Computed values

Compound  Theory  Remark  Result
4H-SiC covered by amorphous Ti₀.₆Nb₀.₄O₂.₂  r2SCAN with hybrid band edges  a learned potential made the glass; this method failed a lab check: barrier for electrons  conduction band offset (insulator relative to the semiconductor) -0.328 eV
cubic LaH₂ (111)/tetragonal Sr₄As₂O (001) contact  r2SCAN+rVV10 with HSE06 band edges  this method failed a lab check: a barrier's change between two metals on one substrate  electron barrier height -0.13 eV; hole barrier height 1.88 eV